| compound | symmetry | case | functional | remark | result |
|---|---|---|---|---|---|
| ordered AlSb0.5As0.5 | P-4m2 | strontium replacing aluminum (Sr(Al)), an ordered alloy, with the pure elements as reservoirs | HSE06 | not checked against measurements | formation energy with Fermi level in mid gap 0.86 eV; most stable charge with Fermi level in mid gap -1 e; formation energy with Fermi level at valence band top (charge +1) 0.94 eV; formation energy with Fermi level at valence band top (charge 0) 1.13 eV; formation energy with Fermi level at valence band top (charge -1) 1.53 eV |
| monoclinic HfO2 | P21/c | zirconium–tungsten defect pair (Zr(Hf)–W(Hf)), charge 0, spin 1, about C1 symmetry, nucleus: W with 7 O at 2.02 to 2.20 Å, part of the defect and with the most spin | PBEsol on HSE06 geometries | transition-metal guests' couplings missed their lab check; the orbital term is left out, and may be large; the isotropic part lacks core polarization | axial ¹⁸³W hyperfine coupling b (A∥ = a + 2b) 9.78 MHz |
| interstitial H near the interface of HfO2/SiO2 on Si0.75Ge0.25(001) strained to Si | - | 0.6 Å into the Si0.75Ge0.25 from interface 1, the upper (001) face of Si0.75Ge0.25 against SiO2, bonded to 2 Si at charge +1, bonded to 1 Si at charge -1, Fermi level at the VBM of Si0.75Ge0.25, against H2 molecules | r2SCAN | one site in one model; not checked against measurements | formation energy (charge +1) 0.82 eV; formation energy (charge 0) 1.28 eV |
| diffusion of the W self-interstitial along the (103)[010] symmetric tilt grain boundary in C11b WSi2 | - | - | RPBE | not checked against measurements; a path might leave an antisite behind; may depend on the cell's width | migration barrier (along [-301]) 3.79 eV; migration barrier in the easiest direction minus the bulk's 0.67 eV; migration barrier in the easiest direction minus the bulk's, plus the segregation energy -2.55 eV |
| cubic In2O3 | - | hydrogen–molybdenum defect pair (H(i)–Mo(In)), on the In site with 6 O neighbours at a mean 2.19 Å, net spin 1 μB at charge +3 and 2 μB at charge +2 | HSE06 | the pair isn't bound at some charges; from an extrapolated curve; such values missed their lab check | relaxation energy (charge +2, from the geometry of charge +3) 1.07 eV; Huang Rhys factor (charge +2, from the geometry of charge +3) 24 |
| monoclinic ZrO2 | P21/c | carbon interstitial defect (C(i)), net spin 0 μB at charge +4 and 1 μB at charge +3, in a metastable form at charge +4 | r2SCAN | one charge is never the lowest (negative U); from an extrapolated curve; such barriers missed their lab check, and real ones can be far lower | classical capture barrier from the configuration-coordinate curves (electron capture at charge +4) 0.12 eV |
| polar orthorhombic (Pca21) HfO2 with Mg on 6.25% of the cation sites and compensating vacancies on 3.12% of the O sites | - | (111) film at -2% biaxial strain, one quasi-random Hf30Mg2O62 cell, uniform polarization reversal through the tetragonal structure | r2SCAN+rVV10 | the tetragonal structure is distorted | volume per cation site (at the transition state) 32.64 Å³; computed band gap (at the transition state) 4.58 eV |
| Mo | Im-3m | free-standing 1.18 nm thick (111) film, 13 atomic layers, with 5.8 H atoms/nm² adsorbed in an ordered layer on the top face, 300 K, current along [10-1] | PBEsol on rescaled r2SCAN geometries | not checked against measurements | ballistic conductance per width (Fermi level shifted by -0.2 eV) 7.31 G₀/nm; ballistic conductance per width (Fermi level shifted by -0.1 eV) 7.23 G₀/nm; ballistic conductance per width (Fermi level shifted by +0.1 eV) 7.19 G₀/nm; ballistic conductance per width (Fermi level shifted by +0.2 eV) 6.50 G₀/nm |
| ZnO | - | oxygen interstitial (O(i)), net spin 1 μB at charge +1 and 0 μB at charge 0 | HISS | such values missed their lab check | emission width at 0 K (electron capture at charge +1) 0.58 eV |
| 2H-MoS2 | P63/mmc | tantalum–chlorine defect pair (Ta(Mo)–Cl(S)), 2H polytype, at the measured lattice, charge 0, atom: Mo with 5 S at 2.39 to 2.41 Å and 1 Cl at 2.47 Å, 2.5 Å from the defect | r2SCAN ΔSCF | such values missed their lab check, which had only other elements | core-level Mo 3d binding-energy shift (relative to the perfect crystal) 0.09 eV; initial-state part of the Mo 3d shift (relative to the perfect crystal) 0.12 eV; final-state (screening) part of the Mo 3d shift (relative to the perfect crystal) -0.03 eV |
| Ga–O bond cleavage in Ga(OH)2(H2O)-OGa(OH)2(H2O) (a cluster model of Ga2O3) by HCl in aqueous solution | - | 3 further explicit waters, etchant at 1 mol/L, its parts already together, a path on which the metal first binds the new group | ωB97M-V/C-PCM//B3LYP-D4 | this method missed its lab check; the metal has fewer neighbors than in many solids, so may react far more easily than its film; the metal may hold too few waters; ωB97M-V's barriers on metals are below measured ones; forms with a further bridge, which can be much lower, were left out | Gibbs energy barrier at 25 °C (largest rise from the reactants or any minimum reached first) 25.8 kJ/mol; log10 of the Eyring rate per bond in s⁻¹ (25 °C, 1 mol/L of preassociated etchant) 8.3 |
| amorphous phase of In-Ga-Zn-O with 3:2:1 cation stoichiometry | - | O atom (bonded to 2 Ga and 1 Zn; 2.52 Å from the defect) at an O vacancy (charge +2; the missing O was bonded to 1 Ga and 3 Zn; nearest metals Zn at 2.4 Å, Zn at 2.5 Å, Zn at 2.6 Å, Ga at 2.7 Å and In at 3.1 Å) | r2SCAN | such values missed their lab check; a learned potential made the glass | quadrupole coupling C_Q of ¹⁷O 5.27 MHz; field-gradient asymmetry η 0.52 |
| amorphous Si3N4 with 4.3 NH2 and 4.3 NH per nm² | - | etch step (*N)3Si(NH2) + HF(g) → (*N)2SiF(NH2) + *NH (HF breaking the Si-N back bond), at the Si that starts bonded to N at 1.73, N at 1.73, N at 1.79 and N at 1.79 Å, whose 1.79 Å bond breaks, 1.16 nm² cell | HSE06-D3(BJ)//r2SCAN+rVV10 | not checked against measurements; one patch of a glass that a learned potential made; one site of one small amorphous model; the surface is metastable, as it has a lower form | adsorption energy before reaction (negative if bound) -0.94 eV |
| hydroxylated (0001) surface of hexagonal La2O3 with 10.0 OH groups per square nanometer | - | band of the O-H stretch of OH bonded to three La (the lower in wavenumber of 2 such; one mode per cell) at the reacting site before the step O-H* + MoO2Cl2 → O-MoO2Cl* + HCl, 1.2 nm² cell | r2SCAN+rVV10 | not checked against measurements; one of several forms of this termination | infrared intensity (per cell, field normal to the surface) 5.4 km/mol |
| rhombohedral LaAlO3 | - | interstitial vanadium diffusion, path: the lowest for long-range travel along one line, charge +2 | r2SCAN | rough, as the host's stress is far from linear; a rival form or path lies close; the supercell may bias an open shell's anisotropy; not checked against measurements | lowest principal value of the saddle's elastic dipole less the ground state's orientation average (positive if it expands the crystal) -9.5 eV; middle principal value of the saddle's elastic dipole less the ground state's orientation average (positive if it expands the crystal) -6.3 eV; highest principal value of the saddle's elastic dipole less the ground state's orientation average (positive if it expands the crystal) 23.6 eV |
| non-crystalline InGaZnO4 | - | reaction Zn-O + HBr → Zn-Br + H-O of one molecule with one Zn-O bond, at one 1.98 Å bond picked as typical, with the attacked Zn bonded to 4 O, and the leaving O to 3 Zn and 1 In at angles of 86°, 109° and 114° to the bond | PBE0-D3(BJ) on r2SCAN+rVV10 geometries | a learned potential made the glass | computed gap of the cell at Γ (before the molecule comes) 3.24 eV |